Computed values

PBEsol ΔSCF on r2SCAN+rVV10 geometries gives an N atom (in C6H17HfN3; bonded to 2 C and Hf) of the adsorbed product of the step O-Hf(NMe2)3* + O → O-Hf(NMe2)2(NMeCH2)* + OH (earlier: Hf(NMe2)4 binds at O-H and loses NMe2 as HNMe2) on hydroxylated monoclinic HfO2(-111), with 2.3 terminal OH and 2.3 bridging OH per nm² (coverage 0.76 per nm²) (remark: not checked against measurements; the product may have lower forms) a core-level N 1s binding-energy shift (relative to N bonded to 2 C and Hf in gaseous Hf(NMe2)4) of -0.27 eV.
ωB97M-V//ωB97X-D3(BJ) gives the homogeneous gas-phase protolytic reaction between ZrCl₂I₂ and HI producing ZrClI₃ and HCl (remark: this method missed its lab check on transition metals' reaction enthalpies) a reaction enthalpy at 298 K of 16.2 kJ/mol, a Gibbs energy of reaction at 100 °C and 1 bar of 19.9 kJ/mol, a Gibbs energy of reaction at 200 °C and 1 bar of 21.2 kJ/mol, a Gibbs energy of reaction at 300 °C and 1 bar of 22.5 kJ/mol and a Gibbs energy of reaction at 400 °C and 1 bar of 23.9 kJ/mol.